When La2AgIn3 [P3m1] (at 4.5 GPa) is calculated with r2SCAN meta-GGA, the frequency of the lowest Γ-point optical mode (negative values denote imaginary frequencies) is 82.98 cm-1. When WC-type MoP (ε_biax = +3% in the (11-20) plane, all other strains zero) is calculated with DFT (PBEsol), the frequency of the lowest Γ-point optical mode (negative values denote imaginary frequencies) is 359.4 cm-1. When CdAl4P4Se [R3m] is calculated with r2SCAN meta-GGA, the frequency of the lowest Γ-point optical mode (negative values denote imaginary frequencies) is 41.87 cm-1, the average κL at 300 K is 16.92 W/m-K, the phonon thermal conductivity κph in the plane normal to c at 300 K is 22.85 W/m-K and the mean κ_lat of the monoisotopic crystal at T = 300 K is 17.25 W/m-K. When Ta8Si3C [P422] is calculated with HSE06 hybrid DFT, the frequency of the lowest Γ-point optical mode (negative values denote imaginary frequencies) is -72.20 cm-1. We ran DFT (PBEsol) on CuAg2Al [I4/mmm] and found that its frequency of the lowest Γ-point optical mode (negative values denote imaginary frequencies) is 83.26 cm-1. We ran DFT (PBEsol) on NbTe4 [P4/mcc] and found that its frequency of the lowest Γ-point optical mode (negative values denote imaginary frequencies) is 44.04 cm-1. When CaCo2SiSb [I4mm] (ε_biax = -1.2% in the (001) plane) is calculated with MACE-MPA-0 (machine-learned potential), the frequency of the lowest Γ-point optical mode (negative values denote imaginary frequencies) is 134.7 cm-1. When rock-salt CaO [Fm-3m] (ε_biax = -2% in the (111) plane) is calculated with DFT (PBEsol), the frequency of the lowest Γ-point optical mode (negative values denote imaginary frequencies) is 294.4 cm-1. We ran MACE-MPA-0 (machine-learned potential) on ThCr2Si2-type SrCo2Si2 and found that its frequency of the lowest Γ-point optical mode (negative values denote imaginary frequencies) is 143.5 cm-1. We ran r2SCAN meta-GGA on Au2CrO2 [P-3m1] (with the lattice vectors of Ag2CrO2) and found that its frequency of the lowest Γ-point optical mode (negative values denote imaginary frequencies) is 20.56 cm-1. We ran DFT (PBEsol) on antiperovskite Sr3PbO [Pm-3m] and found that its frequency of the lowest Γ-point optical mode (negative values denote imaginary frequencies) is 69.15 cm-1. We ran HSE06 hybrid DFT on HfPdAgAl [F-43m] (pressurized to 5 GPa) and found that its frequency of the lowest Γ-point optical mode (negative values denote imaginary frequencies) is 108.1 cm-1. We ran HISS on CsRb2TlCl6 [R3] and found that its frequency of the lowest Γ-point optical mode (negative values denote imaginary frequencies) is 40.22 cm-1. We ran HSE06 hybrid DFT on Ru5Ge [P2/m] (+2% uniaxial strain along [010]) and found that its frequency of the lowest Γ-point optical mode (negative values denote imaginary frequencies) is -26.55 cm-1. When KLaBaF6 [P-6] (with the lattice vectors of KLaPbF6) is calculated with HSE06 hybrid DFT, the frequency of the lowest Γ-point optical mode (negative values denote imaginary frequencies) is 25.10 cm-1. When delta-AuSn [P6_3/mmc] (+3% axial strain in the [1-100] direction) is calculated with HSE06 hybrid DFT, the frequency of the lowest Γ-point optical mode (negative values denote imaginary frequencies) is 49.19 cm-1.